## α-cristobalite SiO2(101) with a single-silanol density of 4.9 nm⁻², band of the bend of OH bonded to Hf and Si (one mode per cell) at the reacting site before the step O-HfBr3* + H2S → O-HfBr2(SH)* + HBr (earlier: HfBr4 binds at O-H and loses Br as HBr), lateral cell size 1.6 nm²
PBEsol results
remark: such values missed their lab check in r2SCAN+rVV10
harmonic frequency ω: 1151 1/cm

## (0001)-oriented β-Si3N4 with 6.0 NH2 and 6.0 NH surface species per nm², band of the antisymmetric Si-N stretch of NH bonded to two Si (2 modes per cell) at the reacting site before the step N-H* + MoCl5 → N-MoCl4* + HCl, lateral cell size 1.5 nm²
rev-vdW-DF2 results
remark: such values missed their lab check in r2SCAN+rVV10; less sure, as it couples to atoms that were held
ω_harm (intensity-weighted mean): 924 1/cm

## aminated m-HfO2(001) carrying 3.8 μ2-NH2 and 3.8 μ2-OH per nm², band of the symmetric N-H stretch of weakly hydrogen-bonded NH2 bonded to two Hf (2 modes per cell) at the reacting site after the step N-H* + HfCl4 → N-HfCl3* + HCl, lateral cell size 1.1 nm²
r2SCAN+rVV10 results
remark: such values missed their lab check in r2SCAN+rVV10; the product may have lower forms
ω_harm (intensity-weighted mean): 3447 1/cm
harmonic band position after H → D exchange: 2495 1/cm

## 2H-WS2 in P63/mmc, Ta–N complex (Ta_W–N_S), 2H polytype, at the measured lattice, charge -1, Cs symmetry, local vibrational mode: the 3rd highest of 4
HSE06 results
harmonic frequency ω: 571 1/cm

## Si(100)-(2×1), with one H on each dimer atom, band of the symmetric C-H stretch of CH3 bonded to C (4 modes per cell) at the reacting site after the step Si-H* + Ir(acac)3 → Si-Ir(acac)2* + Hacac, 1.2 nm² cell
r2SCAN+rVV10 results
remark: the product may have lower forms
ω_harm (intensity-weighted mean): 3019 1/cm
Morse-corrected vibrational frequency: 2892 1/cm
harmonic band position after H → D exchange: 2171 1/cm

## zinc-blende SiGe, vacancy–B complex (V_Si–B_Ge), an ordered alloy, charge 0, C3v symmetry, local vibrational mode: the highest of 3, 2-fold degenerate
RPBE at r2SCAN's lattice results
remark: may depend on the cell's size and k-points
harmonic frequency ω: 693 1/cm

## wurtzite GaN, In–B complex (In_Ga–B_Ga), charge 0, C1 symmetry, local vibrational mode: the 2nd highest of 7 found about its light atoms
PBEsol at r2SCAN's lattice results
remark: the defect has a further local mode, which wasn't calculated; may lie within the host's longitudinal optical band
harmonic frequency ω: 749 1/cm

## amorphous InGaZnO4 with a surface OH density of 6.9 nm⁻², band of the Ga-O stretch of OH bonded to Ga (one mode per cell) at the reacting site before the step O-SiH2(NHtBu)* + H2O → O-SiH2(OH)* + tBuNH2 (earlier: SiH2(NHtBu)2 binds at O-H and loses NHtBu as tBuNH2), lateral cell size 1.2 nm²
PBEsol results
remark: such values missed their lab check in r2SCAN+rVV10; one small patch, and a learned potential made the glass
harmonic frequency ω: 598 1/cm